Calculated properties

gas-phase protolysis MoHCp(CO)3 + N2H4 → Mo(NH2NH)Cp(CO)3 + H2 by ωB97X-D3(BJ) → entropy of reaction at 298 K and 1 bar -45.4 J/(mol K), ΔZPE_rxn -20.4 kJ mol⁻¹
adsorbed Al(CH3)2Cl on iPr-amd-precovered (1.2 nm⁻²) Al/Ni-terminated NiAl(110), 1.64 nm² cell, iPr-amd: N,N'-diisopropylacetamidinate by optB88-vdW//rev-vdW-DF2 (remark: the same calculation in rev-vdW-DF2 missed its lab check on clean surfaces; the clean surface's cell may differ in width) → shift in adsorption energy vs. the clean surface (positive if weaker) 0.27 eV
initially unpassivated tungsten (100) surface with fluorine adsorbed to an areal density of 15.0 atoms/nm², surface unit cell of 0.80 nm² by r2SCAN+rVV10 (remark: from a provisional projection; r2SCAN+rVV10's magnetism here may be an artefact) → arithmetic mean of the F-W ICOHP over added F atoms bonded to 2 W -3.10 eV, ⟨ICOBI⟩(F–W), added F, CN_W = 2 0.33
ferroelectric orthorhombic HfO2, Y substituting for Hf (Y_{Hf}), charge 0, spin 1/2, about C1 symmetry, nucleus: O with 3 Hf at 2.05 to 2.15 Å, 2.71 Å from the atom with the most spin by DD-PBE0 on HSE06 geometries (remark: a lower, rearranged state exists; the defect's images may have set the spin's place; the electron may be partly the host's own) → isotropic part of the ¹⁷O hyperfine tensor -5.14 MHz, anisotropic ¹⁷O hyperfine coupling constant b (A∥ = a + 2b) -6.86 MHz, electric quadrupole interaction constant eQV_zz/h of O-17 1.06 MHz, atomic spin population (Voronoi partitioning) 0.038 electrons
Rh(CH2CHCH2)(CO) adsorbed on Al/Rh-terminated RhAl(110) precovered with 4.0 Al(CH3) per nm², 1.01 nm² cell by optB88-vdW//rev-vdW-DF2 (remark: the same calculation in rev-vdW-DF2 missed its lab check on clean surfaces) → formation energy referenced to solid Rh and gas-phase CH4, H2O and H2 3.27 eV, shift in adsorption energy vs. the clean surface (positive if weaker) -0.05 eV
gas-phase ligand exchange Ta((CH3)3CN)(N(CH3)2)3 + SiH(CH3)3 → TaH((CH3)3CN)(N(CH3)2)2 + Si(CH3)3(N(CH3)2) by transition-state theory with Eckart tunneling on PW6B95-D3(BJ)//ωB97X-D3(BJ) (remark: not checked against measurements) → log₁₀ of the rate coefficient in cm³ molecule⁻¹ s⁻¹ at 100 °C in the high-pressure limit -23.4, log₁₀ of the rate coefficient in cm³ molecule⁻¹ s⁻¹ at 200 °C in the high-pressure limit -22.0, log₁₀ of the rate coefficient in cm³ molecule⁻¹ s⁻¹ at 300 °C in the high-pressure limit -21.1, log₁₀ of the rate coefficient in cm³ molecule⁻¹ s⁻¹ at 400 °C in the high-pressure limit -20.4
amorphous HfO2 on amorphous In2O3, O atom (bonded to 2 In at 2.13 to 2.15 Å and 2 Hf at 2.18 to 2.25 Å; 2.3 Å from the defect's centre; 0.3 Å into the amorphous In2O3 from the interface) at an O vacancy (charge +2; 1.3 Å into the amorphous In2O3 from the interface) in a stack by r2SCAN ΔSCF on HSE06 geometries (remark: atoms' shifts narrowly missed their lab check; one small model of the interface; includes a wider rearrangement of the stack) → O 1s binding energy shift relative to the average inside the defect-free amorphous In2O3 0.75 eV
CH3CH(CH3)OH* → CH3C(CH3)OH* + H* on Mo(110) precovered with 10.7 O/nm², 1.12 nm² surface supercell by rev-vdW-DF2 (remark: the layer has a lower arrangement that the search missed) → C-H bond length in the transition state (breaking bond) 1.54 Å, magnitude of the imaginary vibrational wavenumber at the saddle point, slab kept rigid 779 cm^-1, q_ads(TS), net Bader charge -0.23 e, ΔZPE‡ (forward) -0.18 eV
rearranged form of amorphous Si3N4 with F and NH, one impact of a neutral 5 eV H atom, incident along the normal, on a line that passes 1.77 Å from H 0.7 Å above the top and 1.30 Å from N at the top, slab at 0 K by r2SCAN molecular dynamics (remark: not checked against measurements; one trajectory, not a mean; a learned potential made the glass) → number of ruptured substrate bonds in the final configuration 0.00
clean Si(111) 2×2, adatom/rest-atom reconstructed, surface Si atom (bonded to 4 Si, and to Cl of the adsorbate; 0.1 Å above the adsorbate-free surface's top heavy atom) beside intact adsorbed HfCl4, surface concentration Γ = 0.65 nm⁻² by HSE06 ΔSCF on r2SCAN+rVV10 geometries (remark: its lab check passed, but had no case like this; the real surface's full reconstruction is left out; partly dissociated, with a bond stretched by over 18%; at best metastable, as a reacted form is lower) → Si 2p3/2 core-level binding energy (CLBE, from the surface's pre-adsorption vacuum level, aligned to one measured peak) 105.18 eV, ΔE_B(Si 2p3/2) relative to the substrate line 1.08 eV
a-InGaZnO (In:Ga:Zn = 1:1:4), O atom (bonded to 1 In and 3 Zn; 2.43 Å from the defect) at an O vacancy (charge +2; the missing O was bonded to 1 Ga and 2 Zn; nearest metals Zn at 2.1 Å, Zn at 2.3 Å, Ga at 2.9 Å, Zn at 3.1 Å and Zn at 3.2 Å) by LAK on r2SCAN geometries (remark: such values missed their lab check; a learned potential made the glass) → ¹⁷O quadrupole coupling C_Q (eQV_zz/h) 2.49 MHz
reaction AlH3(N(CH3)3)* → AlH2(N(CH3)3)* + H* on Al/Sc-terminated Al3Sc(111) precovered with 2.5 Me-amd per nm², 2.03 nm² cell, Me-amd: N,N'-dimethylacetamidinate by rev-vdW-DF2 (remark: the layer rearranges into a higher form than its reference, and a lower one may exist) → Al-H bond length in the transition state (breaking bond) 2.13 Å, magnitude of the imaginary vibrational wavenumber at the saddle point, slab kept rigid 443 cm^-1, q_ads(TS), net Bader charge -0.72 e, ΔZPE‡ (forward) -0.04 eV
clean amorphous Al2O3 surface, etch step CF4(g) → CF3 (on 1 Al and 1 O) + F (on 1 Al) (CF4 breaking its C-F bond), 1.11 nm² supercell by HSE06-D3(BJ)//r2SCAN+rVV10 (remark: not checked against measurements; one patch of a glass that a learned potential made) → E_act (adsorbed reactants → TS) 1.78 eV, relative TS energy (separated reactants = 0) 1.57 eV, backward activation energy E_a,b 3.88 eV, effective activation energy E_a,eff (greatest rise from any state to any later state) 1.78 eV
inward hopping of O atoms at the Ti5Si3(0001) surface with Si/Ti termination, 4.2 at./nm² of adsorbed O (2 per simulation cell), surface-to-subsurface migration of the weakest-bound atom between its most stable sites, final depth up to 2.15 Å, others as surface spectators by RPBE on rescaled rev-vdW-DF2 geometries (remark: not checked against measurements; the saddle leads to a state with another adatom moved) → ZPE-uncorrected overall barrier 1.21 eV
4H-SiC, Be–Ti complex (Be_{Si}–Ti_{Si}), 4H polytype, charge -1, spin 1/2, on the hexagonal site of Si and the quasi-cubic site of Si, about C1 symmetry, nucleus: Si with 4 C at 1.86 to 1.90 Å, 1.86 Å from the atom with the most spin, the 3rd highest in isotropic coupling's size of 3 such by HSE06 hybrid DFT (remark: the isotropic part lacks core polarization) → eigenvalue of A(²⁹Si) closest to zero 23.5 MHz, ²⁹Si hyperfine parameter A_2 (principal values ordered by magnitude) 23.9 MHz, ²⁹Si HF tensor principal value A_ii (largest in magnitude) 25.7 MHz
ZrSiO4 in I41/amd, N on O's site next to a vacancy of O, charge +2, spin 1/2, about Cs symmetry, nucleus: O with 1 Si at 1.63 Å and 2 Zr at 2.15 to 2.29 Å, 2.89 Å from the atom with the most spin, mean of 2 alike by DD-PBE0 on HSE06 geometries → isotropic part of the ¹⁷O hyperfine tensor -1.72 MHz, anisotropic ¹⁷O hyperfine coupling constant b (A∥ = a + 2b) -2.09 MHz, electric quadrupole interaction constant eQV_zz/h of O-17 -3.06 MHz, atomic spin population (Voronoi partitioning) 0.010 electrons
N on O's site near the interface of amorphous SiO2 on amorphous InGaZnO4, 2.5 Å into the amorphous InGaZnO4 from interface 1, at a site bonded to 1 Ga + 1 In + 1 Zn by r2SCAN meta-GGA (remark: one site in one model; a nearby site is lower; a lower state of another sort isn't counted; includes a wider rearrangement of the stack; not converged with the cell's size; the same calculation in HSE06 missed its lab check) → defect effective U parameter centered on charge state +2 1.08 eV
GaAs, B–Ga complex (B_{Ga}–Ga_{As}), charge -1, spin 1/2, about Cs symmetry, nucleus: B with 1 Ga at 2.12 Å and 3 As at 2.15 Å, part of the defect, 2.12 Å from the atom with the most spin by HSE06 hybrid DFT (remark: in a test radical the isotropic part was over 25% off the all-electron value) → boron-11 hyperfine tensor eigenvalue closest to zero -9.30 MHz, intermediate-magnitude principal value of A(¹¹B) -9.50 MHz, ¹¹B principal hyperfine component A_zz (largest in magnitude) -10.0 MHz, core contribution to A_iso(¹¹B) 0.57 MHz
non-crystalline In-Ga oxide of metal composition In:Ga = 1:5, O atom (neighbours Ga at 1.80 Å (which has 4 O), Ga at 1.83 Å (4 O), Ga at 2.00 Å (5 O)), quenched structure 7, no defects, broadening of 1 eV, energy axis shifted so the ZnO peak matches experiment by LAK with a full core hole on r2SCAN geometries (remark: such values missed their lab check; a learned potential made the glass) → X-ray absorption onset E_onset at the O K edge (0.25 Mb criterion) 532.89 eV, intensity-weighted mean energy of the O K-edge absorption (528–548 eV) 539.03 eV, photon energy of the 1st of 4 absorption maxima at the oxygen K edge 534.7 eV, position of the 2nd of 4 oxygen K-edge absorption peaks 536.1 eV, O K-edge XANES peak position (peak 3 of 4) 539.3 eV, location of the 4th of 4 maxima in the O K-edge absorption cross-section 544.1 eV
pristine (11-20) facet of AlN, reaction B(C2H5)3(g) → B(C2H5)2* + C2H5* (dissociative adsorption; B(C2H5)2 goes to the N atom and C2H5 to the Al atom) at two bonded surface atoms (bare Al and bare N), 1.07 nm² surface cell by r2SCAN+rVV10 → TS bond length of the new B-N bond 1.51 Å, TS bond length of the new C-Al bond 2.05 Å, TS bond length of the scissile B-C bond 2.27 Å, imaginary wavenumber of the transition state (lower limit) 270 cm^-1
GaN, Fe–Sn complex (Fe_{Ga}–Sn_{Ga}), ground-state configuration in each charge state by DD-r2SCAN (remark: not checked against measurements) → V_rel (q = 0) 9.1 Å3, rate of change of formation energy with (001) in-plane biaxial tensile strain at charge 0 -204 meV/%, strain derivative of the defect formation energy for uniaxial stress along [100] (tensile strain positive), charge state 0, minimum over defect orientations -77 meV/%, dE_f/dε for uniaxial stress ∥ [100] (ε > 0 in tension, q = 0, max. over orientations) -64 meV/%
Cr diffusion in the Cu bulk by GGA-PBEsol (remark: the same calculation in r2SCAN missed its lab check) → relative stability of substitutional Cr (energy above the lowest-energy Cr state there) 0.00 eV, ΔE(Cr_Cu–V_Cu) vs. the lowest-energy Cr configuration there 1.27 eV
Si-N bond scission by aqueous H3PO4 in SiF3-N(SiH3)2 (a model cluster for Si3N4), extra explicit waters: 6, etchant: 1 M, mechanism: associative by r2SCAN-D4/SMD//B3LYP-D4 (remark: this method missed its lab check) → ΔG of the reactant complex vs. separated reactants (25 °C) 27.7 kJ mol⁻¹, Gibbs energy of activation for TS1 measured from the separated reactants (Si-O formation and H transfer, 25 °C) 33.2 kJ mol⁻¹, ΔG(INT1, adduct) at 25 °C relative to separated reactants 0.2 kJ mol⁻¹, ΔG of TS2 vs. separated reactants (H transfer, 25 °C) 27.1 kJ mol⁻¹, Gibbs free energy of the second intermediate (adduct) relative to the separated reactants at 25 °C 10.7 kJ mol⁻¹, Gibbs free energy of TS3 (Si-N bond cleavage) relative to the separated reactants at 25 °C 27.5 kJ mol⁻¹
non-crystalline In-Zn oxide of metal composition In:Zn = 1:2, O atom (neighbours In at 2.09 Å (which has 5 O), In at 2.22 Å (6 O), In at 2.29 Å (6 O), In at 2.31 Å (6 O)), defect-free, melt-quenched sample 6 by HSE06 ΔSCF on r2SCAN geometries (remark: not checked against measurements; a learned potential made the glass) → O 1s core-level shift (CLS) from the mean O binding energy in the pristine film -0.21 eV
non-crystalline In-Ga oxide of metal composition In:Ga = 1:2, O atom (bonded to 3 Ga; 3.08 Å from the defect) at interstitial H (charge -1; as H on metal; nearest metals Ga at 1.5 Å, In at 2.7 Å, Ga at 2.8 Å, Ga at 3.5 Å and Ga at 3.6 Å) by r2SCAN meta-GGA (remark: such values missed their lab check; a learned potential made the glass; usually not the lowest form at this charge; includes a lasting rearrangement of the glass) → ¹⁷O quadrupole coupling C_Q (eQV_zz/h) 5.34 MHz, asymmetry parameter η of the electric field gradient tensor 0.51
non-crystalline Ga-Zn oxide of metal composition Ga:Zn = 1:2, Zn atom (bonded to 5 O; 3.74 Å from the defect) at an O vacancy holding one H (charge -1; as H on metal; the missing O was bonded to 1 Ga and 3 Zn; nearest metals Zn at 1.7 Å, Ga at 1.9 Å, Zn at 1.9 Å, Zn at 2.0 Å and Zn at 3.5 Å) by r2SCAN meta-GGA (remark: not checked against measurements; a learned potential made the glass; it may ionize in a larger cell; metals trap two of the electrons, and in HSE06 such forms are almost never as stable as charge +1; without the cell's charged background, about 0.2 eV higher per unit of positive charge; with the core hole its sign may differ) → Zn 1s binding energy shift in the initial-state approximation, relative to the Zn mean in the pristine film 0.02 eV, Zn 1s binding energy shift without final-state effects, relative to the same atom in the absence of the defect -0.06 eV
non-crystalline In-Zn oxide of metal composition In:Zn = 1:5, O atom (bonded to 4 Zn; 2.27 Å from the defect) at an O vacancy (charge +2; the missing O was bonded to 4 Zn; nearest metals Zn at 2.2 Å, Zn at 2.2 Å, Zn at 2.3 Å, Zn at 2.6 Å and In at 2.9 Å) by LAK on r2SCAN geometries (remark: such values missed their lab check; a learned potential made the glass; the sign means little, as η is near 1) → ¹⁷O quadrupole coupling C_Q (eQV_zz/h) -1.46 MHz
cubic ZnS, Fe substituting for Zn (Fe_{Zn}) by r2SCAN with HSE06 band edges (remark: a further charge may be stable; this method missed its lab check) → highest thermodynamically stable charge state 1 e, lowest charge state that is stable -1 e
reaction MoOCl4(g) + Si3H8(g) → MoSi2(s) + SiCl4(g) + 3 H2(g) + H2O(g) by ωB97M-V with measured sublimation enthalpies and rev-vdW-DF2's formation energy of the solid (remark: this method missed its lab check) → reaction enthalpy at 298 K -6.52 eV
hexagonal Ta2AlC in P6_3/mmc, Nb diffusing by the vacancy mechanism, substituting for Al, as a complex with a vacant Al site by optB86b-vdW on r2SCAN geometries (remark: not checked against measurements; activation energies built on it missed their lab check) → migration energy in the (001) plane 1.21 eV, maximum saddle-point energy of the dopant-moving jumps, with the lowest dopant–vacancy pair as zero 1.21 eV
amorphous phase of Y2Si2O7, one H2O molecule, min.-energy site, 1 cell, d(center–nearest atom) = 2.37 Å in pristine glass, min. contact d(H···O) = 1.75 Å by r2SCAN on r2SCAN+rVV10 geometries (remark: not checked against measurements; a learned potential made the glass; for the intact gas, which may also react with the glass) → ΔE_sol (free gas → dissolved state, negative if exothermic) -0.87 eV
hexagonal Co in P6_3/mmc, sheared along [-12-10] on (10-10), cell otherwise free to relax by GGA-PBEsol → strain energy at 17.5% shear strain 76.0 meV/atom